Calculated properties

We ran DFT-r2SCAN on Zn4In3MgCa2 (space group C222) (remark: doubtful) and found that its energy of mixing ΔE_mix (reference states: CaMg2Zn2 and CaIn2Zn2, both in space group I4/mmm) is -21.63 meV atom⁻¹.